Formula & Symmetry & Method & Result & observed \\
\hline
Ca₄CuP₃ & P6₃/mmc, no. 194 & HSE06 & optical dielectric constant 7.63; n 2.76; n_max − n_min 0.082; normal-incidence reflectance below the band gap 0.219; electronic contribution to the polarizability 30.7 Å³ per formula unit & - \\
Pr(HF)(BF₄)₂F & P2₁/m, no. 11 & r2SCAN & optical dielectric constant 1.98; ionic dielectric constant 3.43; n 1.41; n_max − n_min 0.008; normal-incidence reflectance below the band gap 0.029; electronic contribution to the polarizability 10.1 Å³ per formula unit & - \\
SrCaMg₂F₈ & I4̄, no. 82 & r2SCAN & optical dielectric constant 2.07; ionic dielectric constant 10.7; n 1.44; n_max − n_min 0.004; normal-incidence reflectance below the band gap 0.032; electronic contribution to the polarizability 9.98 Å³ per formula unit & - \\
Ca3Hf2ZrN6 & C2/m & HSE06 & optical dielectric constant 7.30; n 2.70; n_max − n_min 0.250; normal-incidence reflectance below the band gap 0.211; electronic contribution to the polarizability 25.4 Å³ per formula unit & - \\
Ca₃Cu₂O₄Br₂ & I4/mmm, no. 139 & r²SCAN+rVV10 and HSE06 & optical dielectric constant 4.21; ionic dielectric constant 5.66; n 2.05; n_max − n_min 0.200; normal-incidence reflectance below the band gap 0.119; electronic contribution to the polarizability 21.3 Å³ per formula unit & - \\
diamond cubic silicon & - & HSE06 & optical dielectric constant 11.2; n 3.34; n_max − n_min 0.000; normal-incidence reflectance below the band gap 0.291; electronic contribution to the polarizability 3.72 Å³ per formula unit & electronic permittivity = 11.6, refractive index = 3.44 (infrared) \\
CaMgGeO₄ & Pnma, no. 62 & HSE06 & optical dielectric constant 2.87; n 1.69; n_max − n_min 0.044; normal-incidence reflectance below the band gap 0.066; electronic contribution to the polarizability 8.21 Å³ per formula unit & - \\
potassium thioantimonate (K₃SbS₄) & I4̄3m, no. 217 & HSE06 & optical dielectric constant 3.68; n 1.92; n_max − n_min 0.000; normal-incidence reflectance below the band gap 0.099; electronic contribution to the polarizability 25.3 Å³ per formula unit & - \\
BaCaAlF₇ & P2/c, no. 13 & r2SCAN & optical dielectric constant 2.20; ionic dielectric constant 6.22; n 1.48; n_max − n_min 0.015; normal-incidence reflectance below the band gap 0.038; electronic contribution to the polarizability 9.19 Å³ per formula unit & - \\
BaZn(CO₃)₂ & R3̄, no. 148 & HSE06 & optical dielectric constant 2.80; n 1.67; n_max − n_min 0.179; normal-incidence reflectance below the band gap 0.063; electronic contribution to the polarizability 11.1 Å³ per formula unit & - \\
Sr₂InGaO₅ & Cmc2₁, no. 36 & HSE06 & optical dielectric constant 3.67; n 1.92; n_max − n_min 0.074; normal-incidence reflectance below the band gap 0.099; electronic contribution to the polarizability 13.8 Å³ per formula unit & - \\
CuRuF₇ & Imma, no. 74 & r²SCAN and HSE06 & optical dielectric constant 2.45; ionic dielectric constant 2.40; n 1.56; n_max − n_min 0.050; normal-incidence reflectance below the band gap 0.048; electronic contribution to the polarizability 10.3 Å³ per formula unit & - \\
Cs2NaVF6 & C2/m & r²SCAN+U and HSE06 & optical dielectric constant 2.24; ionic dielectric constant 4.16; n 1.50; n_max − n_min 0.006; normal-incidence reflectance below the band gap 0.039; electronic contribution to the polarizability 12.0 Å³ per formula unit & - \\
CoSbF₅ & C2/c, no. 15 & HSE06 & optical dielectric constant 2.70; n 1.64; n_max − n_min 0.115; normal-incidence reflectance below the band gap 0.059; electronic contribution to the polarizability 8.11 Å³ per formula unit & - \\
Ba₂CrO₄ & P2₁/c, no. 14 & r²SCAN+U and HSE06 & optical dielectric constant 3.74; ionic dielectric constant 16.5; n 1.93; n_max − n_min 0.078; normal-incidence reflectance below the band gap 0.101; electronic contribution to the polarizability 13.6 Å³ per formula unit & - \\
Ca4(CN2)N2 & Pnma & HSE06 & optical dielectric constant 4.30; n 2.07; n_max − n_min 0.090; normal-incidence reflectance below the band gap 0.122; electronic contribution to the polarizability 17.6 Å³ per formula unit & - \\
Sr₂SnS₄ & Ama2, no. 40 & HSE06 & optical dielectric constant 4.67; n 2.16; n_max − n_min 0.076; normal-incidence reflectance below the band gap 0.135; electronic contribution to the polarizability 24.6 Å³ per formula unit & - \\
SrSnIrO6 & P-31c & r²SCAN and HSE06 & optical dielectric constant 4.86; ionic dielectric constant 8.72; n 2.20; n_max − n_min 0.467; normal-incidence reflectance below the band gap 0.141; electronic contribution to the polarizability 17.5 Å³ per formula unit & - \\
lithium indium diphosphate (LiInP₂O₇) & P2₁, no. 4 & r2SCAN & optical dielectric constant 2.60; ionic dielectric constant 3.51; n 1.61; n_max − n_min 0.017; normal-incidence reflectance below the band gap 0.055; electronic contribution to the polarizability 11.5 Å³ per formula unit & - \\
Ca₂Mo₃O₈ & P6₃mc, no. 186 & HSE06 & optical dielectric constant 4.51; n 2.12; n_max − n_min 0.515; normal-incidence reflectance below the band gap 0.129; electronic contribution to the polarizability 23.0 Å³ per formula unit & - \\
LiGa(NH₂)₄ & P2₁, no. 4 & HSE06 & optical dielectric constant 2.59; n 1.61; n_max − n_min 0.027; normal-incidence reflectance below the band gap 0.054; electronic contribution to the polarizability 9.79 Å³ per formula unit & - \\
Ca₂Hf₃S₈ & C2/m, no. 12 & r2SCAN & optical dielectric constant 5.96; ionic dielectric constant 12.5; n 2.44; n_max − n_min 0.296; normal-incidence reflectance below the band gap 0.175; electronic contribution to the polarizability 46.5 Å³ per formula unit & - \\
SrMn(CO₃)₂ & R3̄, no. 148 & r²SCAN+U and HSE06 & optical dielectric constant 2.73; ionic dielectric constant 8.56; n 1.65; n_max − n_min 0.186; normal-incidence reflectance below the band gap 0.061; electronic contribution to the polarizability 10.6 Å³ per formula unit & - \\
CaInF₅ & C2/c, no. 15 & HSE06 & optical dielectric constant 1.99; n 1.41; n_max − n_min 0.015; normal-incidence reflectance below the band gap 0.029; electronic contribution to the polarizability 6.70 Å³ per formula unit & - \\